Computed values

formula	space group	theory	remark	result
ZrPt2Zn	Fm-3m	rSCAN	-	cell volume per atom 17 Å³/atom
Zr3TiN	Pm-3m	LDA	-	formation energy -0.9 eV atom⁻¹
BaAu4ZnIn	I-4m2	SevenNet-l3i5 (machine-learned potential)	-	C11 70.85 GPa; C12 71.48 GPa; C13 49.63 GPa; C33 108.5 GPa; C44 11.04 GPa
ordered AlAs0.8Sb0.2	I-4m2	PBEsol	-	lowest Γ-point phonon frequency excluding acoustic modes (imaginary reported as negative) 57.44 1/cm
LaScCu2O2Te2	P4mm	HSE06	-	theoretical E_g (direct) 1.827 eV
SrTa2SO5	Cm	HSE06	-	formation energy -2.8 eV atom⁻¹
InGaSSe	P63mc	rVV10	without LO-TO splitting	highest Γ-point phonon frequency 287 1/cm
wurtzite-kesterite Ag2ZnSiS4	-	HSE06	without LO-TO splitting	highest Γ-point phonon frequency 526 1/cm